Computed values

amorphous indium gallium zinc oxide with an atomic ratio of In:Ga:Zn = 2:1:3, In atom (with a share of the trapped electrons; neighbours O at 2.09, 2.12, 2.27 and 2.54 Å; nearest metal Zn at 2.54 Å; 5.04 Å from the defect) at interstitial H (charge -1; as a hydroxyl; nearest metals Zn at 2.3 Å, Zn at 2.4 Å, Zn at 2.5 Å, Zn at 2.6 Å and In at 2.8 Å) | HSE06 ΔSCF on r2SCAN geometries (remark: not checked against measurements; a learned potential made the glass; metals trap two of the electrons, and in HSE06 such forms are almost never as stable as charge +1; includes a lasting rearrangement of the glass; without the cell's charged background, about 0.2 eV higher per unit of positive charge) | EB(In 3d) − ⟨EB(In 3d, defect-free film)⟩: -0.54 eV
amorphous indium gallium zinc oxide with an atomic ratio of In:Ga:Zn = 3:1:2, Zn atom (bonded to 4 O and 1 H; to 4 O without the defect; 1.84 Å from the defect) at an O vacancy holding one H (charge -1; as H on metal; the missing O was bonded to 1 In and 2 Zn; nearest metals Zn at 1.8 Å, Zn at 2.0 Å, In at 2.1 Å, In at 3.3 Å and Ga at 3.4 Å) | HSE06 on r2SCAN geometries (remark: such values missed their lab check; a learned potential made the glass; it may ionize in a larger cell; metals trap two of the electrons, and in HSE06 such forms are almost never as stable as charge +1) | ⁶⁷Zn NQCC (C_Q): -17.9 MHz